According to r2SCAN ΔSCF on r2SCAN+rVV10 geometries, a surface In atom (bonded to 5 O; 4.1 Å below the adsorbate-free surface's top heavy atom; one of 2 alike) beside the adsorbed product of the step O-H* + O-Mg(C5H5)* → (O)2Mg* + CpH (earlier: MgCp2 binds at O-H and loses Cp as CpH) on amorphous InGaZnO4 with 6.9 OH groups/nm² (adsorbed at a surface density of 0.86 × 10¹⁴ per cm²) (remark: its lab check passed, but had no case like this; one small patch, and a learned potential made the glass; the surface is metastable, as it has a lower form; the product may have lower forms) has an In 3d5/2 BE shift from the substrate signal of -0.03 eV, an initial-state component of the In 3d5/2 binding energy shift with respect to the substrate line of -0.08 eV and a final-state (screening) contribution to the In 3d5/2 binding energy shift from the substrate line of 0.05 eV. According to r2SCAN ΔSCF on r2SCAN+rVV10 geometries, a surface In atom (bonded to 3 P, and to Br of the adsorbate; 0.2 Å below the adsorbate-free surface's top heavy atom) beside reacted HBr (split into Br (on In) and H (on P)) on bare InP(110) (coverage 0.68 per nm²) (remark: its lab check passed, but had no case like this; other products may be lower) has an In 3d5/2 BE shift from the substrate signal of -0.31 eV, an initial-state component of the In 3d5/2 binding energy shift with respect to the substrate line of -0.56 eV and a final-state (screening) contribution to the In 3d5/2 binding energy shift from the substrate line of 0.25 eV. At the HSE06 ΔSCF on r2SCAN+rVV10 geometries level, a surface In atom (bonded to 5 O, and to Cl of the adsorbate; 1.0 Å below the adsorbate-free surface's top heavy atom; one of 2 alike) beside reacted SiMe3Cl (split into C3H9Si (on O) and Cl (on In)) on (111)-oriented bixbyite In2O3 with a bare surface (adsorbed at a surface density of 0.56 × 10¹⁴ per cm²) (remark: its lab check passed, but had no case like this; other products may be lower) shows an In 3d5/2 BE shift from the substrate signal of 0.20 eV. According to r2SCAN ΔSCF on r2SCAN+rVV10 geometries, an In atom (bonded to 3 Cl, and to O of the surface) of intact adsorbed InCl3 on amorphous SiO2 with 4.1 OH groups/nm² (adsorbed at a surface density of 0.69 × 10¹⁴ per cm²) (remark: not checked against measurements; one small patch, and a learned potential made the glass; the surface is metastable, as it has a lower form) has an E_B(In 3d5/2) − E_B(In 3d5/2 of In bonded to 3 Cl in gas-phase InCl3) of -1.54 eV, an initial-state In 3d5/2 chemical shift referenced to In bonded to 3 Cl atoms in the free InCl3 molecule of -0.86 eV and a final-state relaxation contribution to the In 3d5/2 chemical shift from indium bonded to 3 chlorine atoms in the free InCl3 molecule of -0.68 eV.